Q: What does r2SCAN+D3(BJ) give for Sn_S^0 (site 1 of 5) in Mo3 S5 Se3 Sn1 [P3m1] (36-atom supercell) (remark: doubtful: the moment doesn't fit the electron count, so bands are partly filled on this k-mesh)?
A: The total spin magnetic moment of the cell is 1.25 Bohr magnetons and the max. atomic spin moment m_s is 0.174 Bohr magnetons.

Q: What does r2SCAN give for Si_Ga (site 3 of 4) in As2 Ga4 In3 P5 [R3m] (1 in every 12 substituted) (remark: doubtful)?
A: The total spin magnetic moment of the cell is 0.076 Bohr magnetons and the max. atomic spin moment m_s is 0.007 Bohr magnetons.

Q: What does SCAN+rVV10 give for H_O (5-fold site) in Cr1 Li1 O4 Rb1 [P31c] (1 in every 24 substituted)?
A: The total spin magnetic moment of the cell is 1 Bohr magnetons and the max. atomic spin moment m_s is 0.930 Bohr magnetons.

Task: estimate the r2SCAN+rVV10 result for Ni_Cr (site 1 of 2) in Ca1 Cr2 Hf1 O6 [R3] (1 in every 8 substituted).
Answer: total spin magnetic moment of the cell 0.003 Bohr magnetons and max. atomic spin moment m_s 2.491 Bohr magnetons